Crystal	Symmetry	System	Method	Remark	Result
Mg_Co at the Si-terminated CoSi2(111)/Ru(0001) coincidence interface	-	areal solute density 1/0.86 nm⁻², commensurate 7:13 surface cells, θ = 5.2°, ε(Ru) = 2%, 2%	r²SCAN	this method missed its lab check; an idealized interface, with no sites tried inside the Ru; the conductor would break within itself first	Rice-Wang change in the work of separation per solute atom (negative if embrittling) (solute on the CoSi2 fracture surface) -0.36 eV; change in the work of separation per area (solute on the CoSi2 fracture surface) -0.07 J/m²
polar orthorhombic (Pca21) ZrO2 with V on 3.12% of the cation sites and N on 1.56% of the anion sites	-	zero stress, one Zr31VO63N special quasirandom structure (SQS)	r²SCAN+rVV10	-	effective coordination number of V 3.9; mean bond length of V 1.835 Å; effective coordination number of Zr 6.7; mean bond length of Zr 2.143 Å; effective coordination number of O 3.4; mean bond length of O 2.138 Å
boron nitride	F-43m, No. 216	B primary knock-on atom (PKA), one 117 eV recoil event along [-1 1 0.2] in a 184-atom cell at 0 K, 4-fold coordinated by N, launched 43° from the vector to a bonded neighbour, initial line of flight passing 0.3 Å from the B atom 2.5 Å ahead	RPBE on r²SCAN geometries	not checked against measurements	energy stored in the relaxed damage 29.77 eV
SiO2 on Si0.75Ge0.25(110) pseudomorphic to Si	-	Si dangling bond (backed by three Si, a centre of the Pb family) near the interface, 0.9 Å into the Si0.75Ge0.25 from interface 1, total charge +1, reaction: Si-H → bare Si + H in a nearby bond	r²SCAN	one path at one site in one model; only H's modes are counted; the same calculation in HSE06 missed its lab check	zero-point correction to the forward barrier (with hydrogen) -0.062 eV; zero-point correction to the forward barrier (with deuterium) -0.044 eV; zero-point correction to the reverse barrier (with hydrogen) -0.064 eV; zero-point correction to the reverse barrier (with deuterium) -0.045 eV; zero-point correction to the reaction energy (with hydrogen) 0.002 eV; zero-point correction to the reaction energy (with deuterium) 0.001 eV